Relaxed structures from a DFT study of Mo on Zn's site in Zn2SnO4 (P4122)

They can include metastable forms and reference structures, such as a clean host or a free molecule. Learned potentials proposed many of the starting structures, and made any amorphous part.

A periodic cell (MoO160Sn40Zn79, charge +1, atomic moments summing to 2.8 μB), relaxed in r2SCAN:
280
Lattice="6.133 12.266 -8.6148 6.133 12.266 8.6148 12.266 -6.133 -8.6148" pbc="T T T"
O 18.319 7.696 -15.108
Zn 16.962 6.12 -15.028
O 16.819 3.212 -13.01
O 16.819 6.071 -12.96
O 16.808 9.337 -12.976
Sn 15.319 4.693 -12.913
O 13.824 6.073 -12.862
Zn 18.397 10.896 -12.912
O 13.842 9.344 -12.832
O 19.969 9.34 -12.842
Zn 16.83 7.681 -11.816
Zn 13.646 0.004 -10.773
Sn 13.691 3.061 -10.768
O 12.32 4.562 -10.823
O 15.188 4.551 -10.844
Zn 13.635 6.128 -10.76
Sn 13.696 9.197 -10.761
Sn 19.828 9.196 -10.768
O 12.327 10.701 -10.823
O 15.189 10.691 -10.84
O 18.458 10.699 -10.821
Zn 19.776 12.267 -10.768
O 12.324 1.558 -10.715
O 15.193 1.576 -10.687
O 12.322 7.698 -10.712
O 15.185 7.708 -10.675
O 18.458 7.695 -10.713
O 18.461 13.832 -10.718
O 21.329 13.848 -10.687
Zn 10.701 4.578 -9.697
Zn 16.839 4.578 -9.693
Zn 10.719 10.69 -9.695
Zn 16.842 10.709 -9.689
O 13.835 0.054 -8.673
O 13.841 2.92 -8.699
O 13.832 6.19 -8.664
O 7.715 9.069 -8.696
O 13.842 9.057 -8.692
O 7.713 12.344 -8.657
O 13.844 12.323 -8.664
O 19.969 12.327 -8.67
O 19.978 15.191 -8.701
Mo 12.266 -4.68 -8.61
O 10.701 0.049 -8.557
Zn 12.266 1.377 -8.616
Sn 15.336 1.435 -8.616
O 10.698 6.191 -8.56
O 16.833 6.191 -8.558
Zn 12.267 7.505 -8.611
Zn 18.4 7.507 -8.612
Sn 9.202 7.567 -8.615
Sn 15.332 7.563 -8.607
O 10.724 12.311 -8.561
O 16.841 12.324 -8.56
Zn 12.294 13.641 -8.6
Zn 18.403 13.642 -8.615
Sn 15.344 13.698 -8.619
Sn 21.468 13.701 -8.618
O 10.691 2.925 -8.535
O 10.69 9.059 -8.529
O 16.821 9.06 -8.528
O 16.825 15.196 -8.534
Zn 13.827 -1.528 -7.516
Zn 7.691 4.572 -7.545
Zn 13.821 4.569 -7.543
Zn 7.694 10.685 -7.515
Zn 13.825 10.704 -7.538
Zn 19.953 10.706 -7.547
Zn 19.94 16.822 -7.537
O 9.334 13.849 -6.56
O 9.325 -4.561 -6.531
Zn 10.89 0.006 -6.457
O 9.344 1.573 -6.547
O 12.209 1.563 -6.518
O 15.474 1.578 -6.545
Sn 10.836 3.067 -6.465
Zn 10.89 6.13 -6.461
Zn 17.024 6.132 -6.46
O 6.08 7.713 -6.519
O 9.342 7.714 -6.545
O 12.206 7.697 -6.511
O 15.476 7.708 -6.537
O 18.342 7.697 -6.512
Sn 4.698 9.205 -6.464
Sn 10.837 9.2 -6.461
Sn 16.97 9.197 -6.46
Zn 17.023 12.266 -6.461
O 12.204 13.834 -6.513
O 15.474 13.84 -6.546
O 18.339 13.832 -6.515
O 21.608 13.849 -6.546
Sn 10.835 15.339 -6.456
Sn 16.964 15.332 -6.462
Zn 17.015 18.396 -6.463
Sn 10.786 -3.053 -6.409
O 9.32 -1.575 -6.366
O 12.194 -1.587 -6.411
O 9.339 4.552 -6.381
O 12.21 4.564 -6.407
O 15.471 4.556 -6.377
O 6.058 10.724 -6.419
O 9.341 10.694 -6.38
O 12.21 10.7 -6.403
O 15.474 10.684 -6.374
O 18.342 10.699 -6.405
Zn 10.896 12.265 -6.45
O 12.206 16.836 -6.406
O 15.467 16.818 -6.378
O 18.335 16.832 -6.404
O 21.595 16.828 -6.375
Zn 7.696 1.56 -5.392
Zn 13.828 1.56 -5.39
Zn 7.698 7.685 -5.389
Zn 13.826 7.685 -5.39
Zn 7.719 13.827 -5.36
Zn 13.831 13.82 -5.388
Zn 19.958 13.82 -5.393
Zn 19.923 19.961 -5.361
O 10.7 -0.06 -4.363
O 4.557 3.212 -4.397
O 10.691 3.206 -4.395
O 16.827 3.211 -4.388
O 4.576 6.084 -4.369
O 10.701 6.072 -4.361
O 16.837 6.071 -4.352
O 10.689 9.341 -4.39
O 16.828 9.336 -4.384
O 10.696 12.208 -4.362
O 16.834 12.202 -4.355
O 10.682 15.472 -4.391
O 16.816 15.472 -4.393
O 10.698 18.34 -4.361
O 16.827 18.339 -4.364
Zn 6.131 -1.374 -4.306
Sn 9.189 -1.418 -4.287
O 13.828 -0.059 -4.26
Sn 9.2 4.699 -4.311
Sn 15.333 4.699 -4.308
Zn 6.139 4.757 -4.311
Zn 12.266 4.756 -4.31
O 7.703 6.074 -4.255
Sn 9.197 10.832 -4.308
Sn 15.333 10.83 -4.307
Zn 6.129 10.888 -4.304
Zn 12.266 10.891 -4.306
Zn 18.398 10.894 -4.313
O 7.694 12.205 -4.26
O 13.834 12.204 -4.253
O 19.966 12.204 -4.253
Sn 9.196 16.968 -4.306
Zn 12.266 17.026 -4.304
Sn 15.326 16.966 -4.309
Zn 18.389 17.022 -4.305
O 13.829 18.344 -4.251
O 7.692 -0.049 -4.247
O 7.712 3.203 -4.225
O 13.848 3.205 -4.225
O 13.836 6.075 -4.249
O 7.707 9.341 -4.231
O 13.849 9.332 -4.221
O 19.989 9.338 -4.245
O 13.839 15.469 -4.226
O 19.972 15.464 -4.225
Zn 4.598 1.564 -3.251
Zn 10.714 1.566 -3.237
Zn 4.579 7.698 -3.235
Zn 10.707 7.69 -3.236
Zn 16.81 7.69 -3.249
Zn 10.712 13.826 -3.231
Zn 16.842 13.83 -3.238
Zn 10.711 19.961 -3.236
Zn 16.843 19.954 -3.234
Sn 7.569 3.064 -2.155
Sn 13.699 3.066 -2.156
O 2.945 4.558 -2.247
O 6.198 4.566 -2.212
O 9.06 4.553 -2.241
O 12.324 4.564 -2.211
O 15.193 4.562 -2.234
Zn 7.512 6.133 -2.157
Zn 13.632 6.128 -2.161
Sn 7.563 9.197 -2.159
Sn 13.696 9.202 -2.157
Sn 19.877 9.214 -2.198
O 6.19 10.699 -2.21
O 9.057 10.689 -2.24
O 12.326 10.701 -2.208
O 15.198 10.68 -2.234
O 18.471 10.679 -2.199
Zn 7.509 12.262 -2.151
Zn 13.644 12.269 -2.155
Sn 13.698 15.331 -2.156
O 9.055 16.822 -2.238
O 12.324 16.833 -2.208
O 15.189 16.822 -2.238
Zn 13.641 18.4 -2.153
Sn 13.703 21.467 -2.151
Zn 7.506 0.003 -2.145
O 2.936 1.571 -2.076
O 6.189 1.569 -2.09
O 9.065 1.576 -2.073
O 6.19 7.698 -2.101
O 9.06 7.712 -2.073
O 12.326 7.7 -2.099
O 18.476 7.696 -2.113
O 9.059 13.843 -2.077
O 12.326 13.831 -2.101
O 15.197 13.842 -2.073
O 12.324 19.973 -2.097
O 15.195 19.981 -2.07
O 15.197 7.713 -2.047
Zn 4.593 4.593 -1.081
Zn 10.703 4.577 -1.085
Zn 16.839 4.556 -1.097
Zn 10.702 10.713 -1.084
Zn 16.837 10.729 -1.095
Zn 10.705 16.846 -1.083
O 1.575 2.908 -0.091
O 7.715 2.923 -0.083
O 7.693 6.189 -0.056
O 7.706 9.058 -0.089
O 13.833 9.074 -0.079
O 7.701 12.325 -0.056
O 13.836 12.327 -0.058
O 7.71 15.192 -0.084
O 13.847 15.191 -0.085
O 13.832 18.462 -0.054
Sn 3.132 1.434 -0.014
O 13.802 6.178 -0.05
O 16.817 6.211 0.049
Zn 6.132 7.511 0
Zn 12.233 7.514 -0.012
Sn 9.19 7.564 -0.003
Sn 15.263 7.564 0.023
O 10.703 12.326 0.049
Zn 12.268 13.644 -0.003
Sn 9.202 13.698 -0.006
Sn 15.336 13.699 -0.003
Zn 12.269 19.777 -0.001
O 4.563 2.942 0.082
O 4.567 6.193 0.059
O 10.688 6.19 0.051
O 16.821 9.039 0.1
O 4.555 9.063 0.084
O 10.681 9.062 0.08
O 10.689 15.196 0.078
O 10.704 18.463 0.051
O 10.686 21.338 0.082
Zn 7.689 4.572 1.072
Zn 7.684 10.704 1.066
Zn 13.806 10.726 1.08
O 6.076 7.703 2.101
O 9.339 7.713 2.067
O 12.202 7.701 2.093
Sn 10.832 9.201 2.148
Zn 10.89 12.271 2.149
O 9.347 13.846 2.063
O 12.209 13.835 2.097
Sn 10.838 15.337 2.145
Zn 10.901 18.406 2.146
O 3.2 4.553 2.237
Zn 4.762 6.14 2.157
Sn 4.703 9.203 2.153
O 6.075 10.702 2.21
O 9.335 10.688 2.228
O 12.202 10.703 2.212
O 9.342 16.829 2.225
O 12.211 16.838 2.205
Zn 7.695 7.688 3.226
Zn 7.703 13.816 3.208
O 10.691 9.335 4.222
Sn 9.205 10.827 4.297
Zn 6.136 10.886 4.305
O 10.699 12.208 4.25
Sn 9.211 16.98 4.288
O 7.712 9.341 4.394
O 7.708 12.207 4.351
O 6.208 10.72 6.421
O 9.066 10.695 6.375
Zn 7.567 12.251 6.42

A periodic cell (MoO160Sn40Zn79, charge +3, atomic moments summing to 0.9 μB), relaxed in r2SCAN with forces of up to 0.10 eV/Å left:
280
Lattice="6.133 12.266 -8.6148 6.133 12.266 8.6148 12.266 -6.133 -8.6148" pbc="T T T"
O 18.399 7.736 -15.318
Zn 16.902 6.114 -14.949
O 16.821 3.216 -13.009
O 16.819 9.312 -13.019
Sn 15.315 4.68 -12.892
O 13.834 6.069 -12.867
O 16.823 6.08 -12.945
O 19.961 9.337 -12.851
Zn 18.395 10.897 -12.907
O 13.856 9.326 -12.842
Zn 16.835 7.693 -11.795
O 15.198 10.677 -10.851
Zn 13.655 0.028 -10.781
Sn 13.691 3.063 -10.758
O 15.189 4.548 -10.837
O 12.321 4.562 -10.823
Zn 13.635 6.125 -10.754
Sn 13.702 9.191 -10.761
Sn 19.83 9.198 -10.763
O 12.333 10.695 -10.832
O 18.45 10.69 -10.832
Zn 19.769 12.259 -10.768
O 12.319 1.557 -10.71
O 15.191 1.572 -10.685
O 12.325 7.696 -10.715
O 15.188 7.703 -10.677
O 18.464 7.693 -10.715
O 18.456 13.821 -10.721
O 21.332 13.846 -10.688
Zn 10.699 4.576 -9.698
Zn 16.841 4.574 -9.682
Zn 10.734 10.665 -9.702
Zn 16.841 10.704 -9.684
O 13.838 0.045 -8.681
O 13.837 2.916 -8.691
O 13.835 6.186 -8.663
O 7.719 9.072 -8.697
O 13.841 9.054 -8.693
O 13.837 12.314 -8.669
O 19.959 12.318 -8.673
O 19.977 15.186 -8.702
Mo 12.265 -4.785 -8.61
Zn 12.264 1.379 -8.611
Sn 15.335 1.438 -8.613
O 10.705 6.186 -8.557
O 16.836 6.193 -8.56
Zn 12.272 7.499 -8.61
Zn 18.4 7.507 -8.611
Sn 9.208 7.554 -8.612
Sn 15.331 7.562 -8.605
O 10.694 12.297 -8.567
O 16.835 12.317 -8.557
Zn 12.3 13.631 -8.6
Zn 18.395 13.638 -8.614
Sn 15.34 13.693 -8.619
Sn 21.459 13.686 -8.618
O 10.694 0.045 -8.547
O 10.696 2.922 -8.534
O 10.689 9.056 -8.526
O 16.821 9.055 -8.53
O 7.612 12.388 -8.522
O 16.823 15.188 -8.53
Zn 13.831 -1.504 -7.505
Zn 7.692 4.574 -7.543
Zn 13.823 4.57 -7.539
Zn 13.825 10.697 -7.54
Zn 19.949 10.7 -7.548
Zn 19.926 16.799 -7.526
Zn 7.681 10.582 -7.441
O 9.408 -4.599 -6.559
O 9.338 13.851 -6.565
O 9.346 1.57 -6.548
O 12.211 1.563 -6.516
O 15.476 1.577 -6.542
Sn 10.836 3.072 -6.464
Zn 10.891 6.127 -6.459
Zn 17.025 6.131 -6.467
O 6.079 7.734 -6.522
O 9.336 7.72 -6.544
O 12.209 7.693 -6.511
O 15.482 7.705 -6.532
O 18.336 7.697 -6.508
Sn 4.683 9.205 -6.462
Sn 10.841 9.193 -6.455
Sn 16.967 9.2 -6.464
Zn 17.022 12.265 -6.462
O 12.199 13.831 -6.524
O 15.47 13.834 -6.546
O 18.337 13.83 -6.511
O 21.601 13.854 -6.547
Sn 16.957 15.328 -6.459
Sn 10.854 15.35 -6.454
Zn 17.015 18.394 -6.463
Sn 10.772 -3.01 -6.441
O 9.301 -1.584 -6.382
O 12.193 -1.593 -6.427
Zn 10.886 0.028 -6.445
O 9.339 4.555 -6.379
O 12.214 4.564 -6.401
O 15.48 4.562 -6.373
O 9.335 10.692 -6.376
O 12.206 10.699 -6.405
O 15.474 10.681 -6.371
O 18.343 10.695 -6.395
O 6.011 10.771 -6.438
Zn 10.906 12.259 -6.442
O 12.212 16.844 -6.409
O 15.467 16.819 -6.379
O 18.332 16.829 -6.399
O 21.597 16.847 -6.377
Zn 7.696 1.561 -5.395
Zn 13.829 1.562 -5.388
Zn 7.696 7.68 -5.383
Zn 13.825 7.684 -5.395
Zn 13.831 13.827 -5.387
Zn 19.95 13.818 -5.387
Zn 19.919 19.948 -5.354
Zn 7.823 13.825 -5.299
O 10.696 -0.072 -4.371
O 4.543 3.2 -4.393
O 10.692 3.201 -4.395
O 16.841 3.221 -4.381
O 4.574 6.081 -4.37
O 10.705 6.07 -4.359
O 10.688 9.343 -4.388
O 16.834 9.339 -4.375
O 10.68 12.216 -4.367
O 10.671 15.466 -4.396
O 16.817 15.474 -4.389
O 10.699 18.34 -4.367
O 16.832 18.342 -4.368
Zn 6.13 -1.377 -4.308
Sn 9.185 -1.425 -4.29
O 7.69 -0.057 -4.254
O 13.824 -0.067 -4.268
Sn 9.203 4.694 -4.308
Sn 15.336 4.697 -4.311
Zn 6.145 4.756 -4.316
Zn 12.268 4.754 -4.31
O 7.705 6.073 -4.255
O 16.853 6.071 -4.327
Sn 9.196 10.826 -4.3
Sn 15.326 10.838 -4.312
Zn 6.119 10.868 -4.281
Zn 12.257 10.898 -4.308
Zn 18.398 10.898 -4.32
O 7.677 12.198 -4.278
O 13.825 12.207 -4.254
O 16.836 12.198 -4.346
Sn 9.199 16.972 -4.306
Zn 12.27 17.029 -4.302
Sn 15.326 16.969 -4.31
Zn 18.387 17.019 -4.301
O 7.707 3.2 -4.226
O 13.854 3.205 -4.223
O 13.848 6.08 -4.241
O 7.694 9.349 -4.235
O 13.855 9.331 -4.22
O 19.979 9.316 -4.208
O 19.967 12.196 -4.243
O 13.834 15.475 -4.227
O 19.975 15.459 -4.217
O 13.832 18.35 -4.247
Zn 4.612 1.555 -3.265
Zn 16.718 7.7 -3.299
Zn 10.707 1.563 -3.236
Zn 4.579 7.692 -3.23
Zn 10.705 7.687 -3.236
Zn 10.712 13.828 -3.22
Zn 16.838 13.835 -3.237
Zn 10.711 19.956 -3.241
Zn 16.846 19.95 -3.234
Sn 7.572 3.059 -2.157
Sn 13.693 3.055 -2.159
O 9.062 4.549 -2.239
O 2.965 4.552 -2.233
O 6.205 4.566 -2.222
O 12.329 4.561 -2.206
O 15.199 4.556 -2.234
Zn 7.521 6.134 -2.158
Zn 13.622 6.12 -2.166
Sn 7.562 9.193 -2.155
Sn 13.677 9.216 -2.162
Sn 19.896 9.256 -2.174
O 6.188 10.696 -2.206
O 9.047 10.694 -2.239
O 12.32 10.714 -2.211
O 15.2 10.674 -2.234
O 18.476 10.675 -2.187
Zn 13.642 12.286 -2.162
Sn 13.699 15.342 -2.155
O 9.051 16.82 -2.244
O 12.321 16.843 -2.211
O 15.189 16.829 -2.241
Zn 13.641 18.404 -2.154
Sn 13.715 21.469 -2.155
Zn 7.508 0 -2.15
O 2.861 1.534 -2.054
O 6.173 1.568 -2.082
O 9.055 1.562 -2.075
O 6.19 7.695 -2.102
O 9.063 7.715 -2.074
O 12.332 7.698 -2.093
Zn 7.505 12.257 -2.139
O 9.051 13.84 -2.081
O 12.323 13.842 -2.103
O 15.194 13.844 -2.072
O 12.321 19.997 -2.094
O 15.2 19.993 -2.065
O 15.194 7.72 -2.045
O 18.401 7.738 -1.905
Zn 16.853 4.455 -1.17
Zn 4.628 4.617 -1.082
Zn 10.701 4.566 -1.082
Zn 10.696 10.716 -1.083
Zn 16.837 10.771 -1.12
Zn 10.703 16.847 -1.085
O 1.516 2.841 -0.077
O 7.704 2.916 -0.085
O 7.696 6.19 -0.059
O 16.92 6.257 -0.089
O 7.71 9.057 -0.087
O 13.854 9.092 -0.078
O 7.701 12.326 -0.05
O 13.83 12.339 -0.068
O 7.707 15.187 -0.082
O 13.843 15.198 -0.085
O 13.83 18.465 -0.056
Sn 3.155 1.444 -0.004
O 10.695 6.185 0.05
O 13.838 6.166 -0.046
Zn 6.137 7.514 0.001
Zn 12.23 7.499 -0.022
Sn 9.195 7.563 -0.002
Sn 15.243 7.579 0.007
O 10.703 12.328 0.048
Sn 9.203 13.7 -0.008
Zn 12.261 13.659 -0.006
Sn 15.333 13.71 -0.004
Zn 12.268 19.768 -0.003
O 4.543 2.957 0.078
O 4.568 6.198 0.066
O 16.883 8.976 0.078
O 4.556 9.061 0.086
O 10.695 9.058 0.072
O 10.684 15.2 0.074
O 10.702 18.463 0.056
O 10.679 21.338 0.082
Zn 7.698 4.572 1.067
Zn 7.686 10.702 1.064
Zn 13.781 10.759 1.069
O 6.081 7.71 2.103
O 9.347 7.707 2.066
O 12.226 7.7 2.075
Sn 10.835 9.195 2.142
Zn 10.889 12.27 2.143
O 9.346 13.844 2.065
O 12.206 13.835 2.098
Sn 10.836 15.339 2.141
Zn 10.903 18.41 2.148
O 3.195 4.539 2.232
Zn 4.769 6.149 2.159
Sn 4.702 9.203 2.153
O 6.077 10.705 2.209
O 9.339 10.683 2.222
O 12.199 10.702 2.215
O 9.332 16.819 2.232
O 12.205 16.841 2.207
Zn 7.7 7.683 3.221
Zn 7.702 13.828 3.187
O 10.696 9.332 4.217
Sn 9.212 10.812 4.276
Zn 6.147 10.875 4.285
O 7.709 12.216 4.338
O 10.691 12.204 4.254
Sn 9.214 16.977 4.287
O 7.71 9.348 4.394
Zn 7.629 12.246 6.344
O 9.068 10.715 6.378
O 6.256 10.771 6.442

A periodic cell (MoO64Sn16Zn31, charge +4), relaxed in HSE06 with forces of up to 0.18 eV/Å left:
112
Lattice="6.133 6.133 -8.6148 6.133 -6.133 -8.6148 -6.133 6.133 -8.6148" pbc="T T T"
O 5.984 4.638 -23.657
Zn 4.595 6.115 -23.506
O 4.536 3.198 -21.624
Sn 3.055 4.668 -21.5
Zn 6.124 4.743 -21.511
O 4.543 6.059 -21.53
O 7.71 3.208 -21.443
Sn 7.54 3.087 -19.39
O 2.941 4.529 -19.438
O 6.203 4.581 -19.443
O 2.837 1.54 -19.256
O 6.194 1.572 -19.307
O 9.059 1.597 -19.256
O 2.921 7.729 -19.283
Zn 4.614 4.645 -18.3
O 7.747 0.064 -17.269
O 10.855 0.147 -17.314
O 1.46 2.814 -17.299
O 7.709 2.978 -17.317
O 1.571 6.203 -17.293
O 1.584 9.069 -17.321
O 4.516 0.065 -17.193
Zn 6.132 1.343 -17.231
Sn 3.165 1.516 -17.24
Sn 9.097 1.516 -17.223
O 4.566 6.226 -17.167
Sn 3.07 7.572 -17.223
O 1.408 0.146 -17.149
O 4.554 2.978 -17.145
Zn 1.563 4.657 -16.106
Zn 1.531 10.457 -15.96
O -0.018 1.587 -15.381
O 9.427 1.54 -15.206
O 3.205 1.597 -15.207
O 6.07 1.572 -15.156
O 3.195 7.731 -15.162
Zn 4.752 -0.005 -15.067
Sn -1.463 3.131 -15.092
Sn 4.723 3.087 -15.072
Zn -1.372 6.176 -15.075
Zn 4.753 6.152 -15.084
O -0.066 7.75 -15.132
Sn -1.464 9.208 -15.078
O 3.191 -1.586 -14.969
O 6.05 -1.565 -15.018
O 9.322 -1.564 -14.963
O 3.205 4.537 -14.993
O -0.074 4.554 -15.038
O 6.061 4.581 -15.019
Zn 7.638 1.536 -13.956
Zn 1.552 7.68 -13.997
Zn 1.732 1.556 -13.894
O -1.575 3.168 -13.062
O 4.55 -2.93 -13.003
O 4.552 -0.069 -12.98
O 4.554 3.208 -13.018
Zn 6.14 4.743 -12.951
O -1.576 6.044 -12.994
O 4.569 6.057 -12.958
Sn 3.067 -1.439 -12.907
Zn 6.123 -1.38 -12.934
O 1.562 -0.076 -12.889
O 7.707 -0.089 -12.853
Sn 3.064 4.693 -12.941
Zn 0.007 4.753 -12.913
O 1.58 6.064 -12.867
O 7.706 -2.965 -12.785
O 1.581 3.203 -12.844
O 7.728 3.198 -12.839
Zn 4.4 7.688 -11.953
Zn 4.579 1.547 -11.85
Zn -1.508 7.669 -11.892
Zn -1.555 1.565 -11.798
O 2.926 -1.596 -10.855
O 2.94 4.547 -10.879
O -3.191 4.569 -10.884
Sn 7.595 -3.002 -10.755
O 6.205 -1.579 -10.81
Zn 1.378 0.018 -10.764
Zn 7.502 0.042 -10.772
Sn 1.438 3.067 -10.767
Sn 7.595 3.076 -10.77
O 0.081 4.568 -10.829
O 6.28 4.638 -10.805
Zn 1.379 6.128 -10.781
O 0.075 1.584 -10.719
O 2.936 1.598 -10.685
O 6.197 1.617 -10.715
O 6.148 -4.546 -10.467
Zn 4.6 4.325 -9.887
Zn 4.568 -1.476 -9.741
Zn -1.535 4.548 -9.701
O 1.565 0.093 -8.681
O 1.595 2.94 -8.712
Mo 6.132 -4.903 -8.616
O 4.56 0.07 -8.554
Zn -0.001 1.412 -8.616
Sn 3.061 1.439 -8.624
Zn 6.132 1.383 -8.616
O 4.67 -3.319 -8.549
O -1.596 2.94 -8.52
O 4.547 2.936 -8.527
Zn 1.516 -1.487 -7.548
Zn 1.533 4.548 -7.531
O 3.21 1.596 -6.564
O -0.077 1.585 -6.514
Sn -1.44 3.068 -6.466
O 3.19 -1.604 -6.409
Zn 1.553 1.565 -5.434
Sn 3.076 -1.465 -4.347
O 1.588 -0.073 -4.318
Zn 1.536 -0.018 -2.341

A periodic cell (MoO64Sn16Zn31, charge +3, net moment 1 μB), relaxed in HSE06:
112
Lattice="6.133 6.133 -8.6148 6.133 -6.133 -8.6148 -6.133 6.133 -8.6148" pbc="T T T"
O 6 4.625 -23.66
Zn 4.631 6.113 -23.575
O 4.537 3.203 -21.632
O 4.554 6.068 -21.565
Sn 3.064 4.683 -21.522
Zn 6.129 4.741 -21.524
O 7.709 3.209 -21.446
O 2.956 4.539 -19.456
Sn 7.552 3.078 -19.39
O 6.207 4.572 -19.439
O 2.857 1.539 -19.271
O 6.191 1.574 -19.318
O 9.045 1.586 -19.279
O 2.923 7.727 -19.284
Zn 4.613 4.618 -18.291
O 7.718 0.049 -17.277
O 10.794 0.144 -17.326
O 1.514 2.84 -17.307
O 7.722 2.944 -17.319
O 1.571 6.203 -17.289
O 1.586 9.073 -17.318
O 4.545 0.049 -17.185
Zn 6.132 1.359 -17.231
Sn 3.14 1.453 -17.227
Sn 9.123 1.453 -17.236
O 4.562 6.217 -17.17
Sn 3.068 7.574 -17.223
O 1.47 0.143 -17.137
O 4.542 2.944 -17.143
Zn 1.559 4.64 -16.114
Zn 1.54 10.594 -16.057
O -0.008 1.615 -15.342
O 9.407 1.539 -15.192
O 3.218 1.586 -15.183
O 3.2 7.722 -15.163
Zn 4.765 -0.006 -15.057
O 6.073 1.574 -15.144
Sn -1.493 3.121 -15.076
Sn 4.712 3.078 -15.072
Zn 4.751 6.145 -15.081
Zn -1.379 6.167 -15.076
O -0.071 7.734 -15.133
Sn -1.454 9.206 -15.084
O 3.196 -1.586 -14.974
O 6.055 -1.574 -15.011
O 9.326 -1.565 -14.98
O -0.09 4.544 -15.045
O 3.201 4.537 -14.989
O 6.057 4.572 -15.023
Zn 7.659 1.543 -13.967
Zn 1.552 7.687 -14.002
Zn 1.693 1.557 -13.923
O 4.55 -2.932 -13.004
O 4.557 -0.075 -12.967
O -1.586 3.178 -13.046
O 4.555 3.209 -13.016
O -1.578 6.048 -12.99
O 4.568 6.059 -12.958
Sn 3.064 -1.441 -12.914
Zn 6.127 -1.386 -12.924
O 1.563 -0.073 -12.889
O 7.709 -0.085 -12.857
Zn 0.004 4.747 -12.923
Sn 3.067 4.692 -12.933
Zn 6.134 4.741 -12.938
O 1.574 6.058 -12.881
O 7.716 -2.955 -12.802
O 1.581 3.201 -12.844
O 7.726 3.203 -12.83
Zn -1.528 7.676 -11.881
Zn 4.438 7.69 -11.925
Zn -1.556 1.558 -11.808
Zn 4.579 1.554 -11.845
O 2.93 -1.596 -10.859
O 2.935 4.548 -10.874
O -3.195 4.568 -10.868
Sn 7.624 -3.012 -10.771
O 6.221 -1.589 -10.802
Zn 1.38 0.012 -10.766
Zn 7.51 0.034 -10.772
Sn 1.441 3.065 -10.77
Sn 7.585 3.073 -10.763
O 0.076 4.559 -10.836
O 6.263 4.624 -10.803
Zn 1.366 6.127 -10.791
O 0.074 1.579 -10.721
O 2.931 1.589 -10.684
O 6.201 1.601 -10.714
O 6.139 -4.519 -10.505
Zn 4.591 4.461 -9.79
Zn 4.572 -1.493 -9.734
Zn -1.532 4.544 -9.698
O 1.569 0.084 -8.677
O 1.589 2.932 -8.714
Mo 6.132 -4.783 -8.616
O 4.559 0.07 -8.559
Zn -0.001 1.4 -8.616
Sn 3.063 1.441 -8.624
Zn 6.132 1.388 -8.616
O 4.617 -3.293 -8.541
O -1.59 2.932 -8.519
O 4.545 2.94 -8.529
Zn 1.517 -1.515 -7.556
Zn 1.529 4.544 -7.535
O 3.208 1.594 -6.564
O -0.077 1.579 -6.511
Sn -1.443 3.065 -6.463
O 3.174 -1.594 -6.391
Zn 1.553 1.558 -5.425
Sn 3.067 -1.45 -4.325
O 1.577 -0.065 -4.282
Zn 1.5 -0.02 -2.272

A periodic cell (MoO64Sn16Zn31, charge +2, net moment 2 μB), relaxed in HSE06:
112
Lattice="6.133 6.133 -8.6148 6.133 -6.133 -8.6148 -6.133 6.133 -8.6148" pbc="T T T"
O 6.03 4.596 -23.652
Zn 4.669 6.115 -23.638
O 4.543 3.207 -21.634
O 4.561 6.074 -21.591
Sn 3.071 4.697 -21.54
Zn 6.134 4.745 -21.533
O 7.716 3.206 -21.444
Zn 4.576 7.686 -20.432
O 2.955 4.545 -19.474
Sn 7.567 3.072 -19.388
O 6.212 4.566 -19.439
O 2.892 1.558 -19.282
O 6.199 1.576 -19.322
O 9.057 1.582 -19.278
O 2.921 7.723 -19.286
Zn 4.607 4.604 -18.3
O 7.704 0.049 -17.278
O 1.541 2.874 -17.314
O 7.731 2.935 -17.32
O 1.571 6.201 -17.286
O 1.585 9.068 -17.321
O 1.508 0.115 -17.223
O 4.557 0.051 -17.185
O 10.745 0.103 -17.222
Mo 0.011 1.417 -17.235
Sn 3.128 1.439 -17.234
Zn 6.134 1.372 -17.23
Sn 9.144 1.428 -17.231
O 4.56 6.211 -17.175
Sn 3.067 7.572 -17.226
O 4.543 2.939 -17.142
Zn 7.658 4.601 -16.164
Zn 1.551 4.626 -16.117
Zn 1.547 10.64 -16.102
O -0.037 1.616 -15.243
O 3.206 1.584 -15.186
O 9.366 1.564 -15.181
O 3.2 7.719 -15.167
Zn 4.761 -0.004 -15.063
O 6.063 1.576 -15.139
Sn -1.494 3.099 -15.051
Sn 4.698 3.074 -15.073
Zn 4.747 6.141 -15.078
Zn -1.383 6.154 -15.074
O -0.071 7.719 -15.131
Sn -1.444 9.201 -15.083
O 3.198 -1.584 -14.982
O 9.332 -1.574 -14.988
O -0.096 4.544 -15.037
O 3.196 4.54 -14.984
O 6.053 4.567 -15.024
Zn 1.619 1.561 -13.965
Zn 7.664 1.553 -13.979
Zn 1.555 7.688 -14
O 4.55 -2.93 -13.01
O 4.559 -0.074 -12.97
O -1.595 3.191 -13.019
O 4.548 3.207 -13.017
O -1.579 6.055 -12.981
O 4.562 6.062 -12.962
Sn 3.065 -1.439 -12.922
Zn 6.129 -1.382 -12.928
O 1.568 -0.07 -12.887
O 7.709 -0.077 -12.867
Zn 0.001 4.749 -12.92
Sn 3.065 4.693 -12.925
Zn 6.129 4.745 -12.929
O 1.571 6.058 -12.878
O 7.725 -2.941 -12.827
O 1.58 3.202 -12.838
O 7.719 3.209 -12.827
Zn -1.533 7.685 -11.869
Zn 4.506 7.692 -11.886
Zn 4.575 1.556 -11.847
O 2.936 -1.594 -10.862
O 2.932 4.548 -10.865
O -3.204 4.563 -10.858
Sn 7.624 -3.029 -10.794
O 6.226 -1.585 -10.812
Zn 1.384 0.008 -10.771
Zn 7.514 0.024 -10.774
Sn 1.442 3.064 -10.771
Sn 7.573 3.071 -10.764
O 0.075 4.556 -10.831
O 6.235 4.602 -10.806
Zn 1.369 6.128 -10.785
O 0.074 1.575 -10.721
O 2.93 1.585 -10.681
O 6.201 1.588 -10.717
O 6.156 -4.509 -10.6
Zn 4.581 -1.509 -9.729
Zn -1.537 4.549 -9.697
Zn 4.58 4.517 -9.738
O 1.571 0.077 -8.673
O 1.587 2.926 -8.712
O 4.559 0.066 -8.562
Zn -0.001 1.391 -8.617
Sn 3.065 1.438 -8.622
Zn 6.131 1.384 -8.616
O 4.609 -3.27 -8.536
O -1.589 2.928 -8.521
O 4.546 2.934 -8.526
Zn 1.535 4.548 -7.536
O 3.209 1.587 -6.562
O -0.076 1.576 -6.513
Sn -1.444 3.064 -6.463
O 3.178 -1.59 -6.375
O -0.078 4.557 -6.403
Zn 1.555 1.555 -5.417
Sn 3.06 -1.437 -4.309
O 1.569 -0.059 -4.26
Zn 1.461 -0.015 -2.219
